crystal; space group; case; method; result
Al8Co4Sc; I4/mmm; neutral antisite scandium on the cobalt sublattice (Sc_Co), 26-atom cell; TM; density of states within about 0.4 eV of the Fermi energy 0.547 states/eV per atom
fluorite-type PtSn2; Fm-3m; V substituting for Pt, 1 in 8; HISS; "density of states within about 0.4 eV of the Fermi energy 0.214 states/eV per atom; spin polarization near E_F -1.49 %; total spin moment per cell 2.686 Bohr magnetons; highest spin magnetic moment among all atomic sites 2.619 Bohr magnetons"